Computed values

| Compound | Theory | Remark | Result |
|---|---|---|---|
| gas-phase reaction HCOOH → H2O + CO | RPBE//PBE0-D3(BJ) | the same calculation in ωB97M-V missed its lab check on main-group barriers | one-step enthalpy of activation, 298 K 247.1 kJ mol⁻¹ |
| gas-phase reaction SiMe3(NHSiMe3) + NH3 → SiMe3(NH2) + SiMe3(NH2) | ωB97M(2)//PBE0-D3(BJ) | not checked against measurements; the barrier from the reactants' complex may be much higher | one-step activation enthalpy at 298 K relative to the separated reactants 166.5 kJ mol⁻¹ |
| gas-phase reaction Ru(EtCp)Et(CO)2 + H2 → Ru(EtCp)H(CO)2 + C2H6 | PBE0-D3(BJ) | not checked against measurements; oxidative addition wasn't searched | one-step activation enthalpy at 298 K relative to the separated reactants 179.4 kJ mol⁻¹; entropy of the transition state relative to the separated reactants at 298 K and 1 bar, single step -107 J/(mol K) |
| gas-phase abstraction CuCl + H → Cu + HCl | PW6B95-D3(BJ)//ωB97X-D3(BJ) | the same calculation in ωB97M-V missed its lab check on activation energies | 298 K activation enthalpy for the doublet channel measured from the separated-reactant asymptote -44.8 kJ mol⁻¹ |
| the gas-phase reaction Ti(vinyl)(NMe2)3 → TiH(NMe2)3 + C2H2 | ωB97M(2)//PBE0-D3(BJ) | not checked against measurements | Δ‡H at 298 K (one step) 198.0 kJ mol⁻¹ |
| gas-phase ligand-exchange reaction SiCl(CH3)3 + AlH3 → SiH(CH3)3 + AlH2Cl | PBE0-D3(BJ)//ωB97X-D3(BJ) | not checked against measurements | ΔH‡(298 K) relative to separated reactants on the singlet surface -1.2 kJ mol⁻¹ |
| reaction of MoI4 with SiH4 to form Mo(SiH3)I3 and HI in the gas phase | PBE0-D3(BJ)//ωB97X-D3(BJ) | not checked against measurements | ΔH‡(298 K) relative to separated reactants on the triplet surface 113.2 kJ mol⁻¹ |
| gas-phase ligand-exchange reaction SiF4 + AlH3 → SiHF3 + AlH2F | ωB97M-V//ωB97X-D3(BJ) | not checked against measurements | ΔH‡(298 K) relative to separated reactants on the singlet surface -7.9 kJ mol⁻¹ |
| gas-phase reaction Al(OtBu)3 + NH3 → Al(NH2)(OtBu)2 + tBuOH | ωB97M(2)//PBE0-D3(BJ) | not checked against measurements; the saddle lies below the separated products; the reactants first form a complex; the barrier from the reactants' complex may be much higher | one-step activation enthalpy at 298 K relative to the separated reactants -30.3 kJ mol⁻¹ |
| gas-phase ligand-exchange reaction WOCl4 + Si2H6 → WH(O)Cl3 + SiH3SiH2Cl | PBE0-D3(BJ)//ωB97X-D3(BJ) | not checked against measurements; part of the path wasn't followed, so the barrier may be higher | ΔH‡(298 K) relative to separated reactants on the singlet surface 69.2 kJ mol⁻¹ |
| the gas-phase reaction cyclo[C(CH2CH3)CH2CH2CH2CH2CH] → cyclo[C(CH2CH3)CHCH2CH2CHCH] + H2 | r2SCAN+rVV10//PBE0-D3(BJ) | the same calculation in ωB97M-V missed its lab check on main-group barriers | one-step enthalpy of activation, 298 K 233.8 kJ mol⁻¹ |
| gas-phase reaction Ga(nPr)Cl2 → GaHCl2 + propene | ωB97M-V//PBE0-D3(BJ) | this method missed its lab check | Δ‡H at 298 K (one step) 177.5 kJ mol⁻¹; single-step barrier height in Gibbs free energy at 298 K and 1 bar 182 kJ mol⁻¹; single-step barrier height in Gibbs free energy at 500 K and 1 bar 185 kJ mol⁻¹; single-step barrier height in Gibbs free energy at 700 K and 1 bar 186 kJ mol⁻¹ |
| gas-phase oxygen atom transfer (OAT) reaction of MoO2Br2 with CO forming MoOBr2 and CO2 | PW6B95-D3(BJ)//ωB97X-D3(BJ) | the same calculation in ωB97M-V missed its lab check on activation energies | ΔH‡(298 K) relative to separated reactants on the singlet surface 112.5 kJ mol⁻¹ |
| gas-phase reaction BH2F → BH + HF | r2SCAN-D4//PBE0-D3(BJ) | not checked against measurements; the saddle lies below the separated products | Δ‡H at 298 K (one step) 477.0 kJ mol⁻¹ |
| the gas-phase oxidative addition Ir(C2H4)Cp + CH3OH → IrH(C2H4)(CH3O)Cp | PBE0-D3(BJ)//ωB97X-D3(BJ) | the same calculation in ωB97M-V missed its lab check on activation energies | ΔH‡(298 K) relative to separated reactants on the singlet surface -12.0 kJ mol⁻¹ |
| gas-phase reaction ZnMe(NHEt) → ZnHMe + HN=CHMe | r2SCAN-D4//PBE0-D3(BJ) | not checked against measurements | Δ‡H at 298 K (one step) 151.3 kJ mol⁻¹ |